Calculated properties

crystal; space group; theory; result
monoclinic Ga5Pd13; C2/m, No. 12; DFT (r2SCAN); nearest neighbours (Pd–Ga) 2.51 Å
ZnCr5S8; I-4m2; DFT (r2SCAN); mean electron mass 1.30 electron masses
orthorhombic Sn3O4; Pbam, No. 55; DFT (r2SCAN); "elastic constant (C44) 8.2 GPa; elastic constant (C55) 23.0 GPa; elastic constant (C66) 34.0 GPa"
Zr3Fe20B6; Fm-3m; DFT (r2SCAN); "nearest neighbours (Fe–B) 2.16 Å; nearest neighbours (Zr–Fe) 2.60 Å"